Calculated properties

Calculations on CsAu3Se2 (P-3m1) with WC (remark: doubtful: it includes the strain energy of another functional's geometry) yield a heat of formation of -0.4 eV atom⁻¹.
With r2SCAN+SOC, we obtain for ordered Sr₀.₅Ca₀.₅S₃ (P4̄) a heat of formation of -1.2 eV atom⁻¹.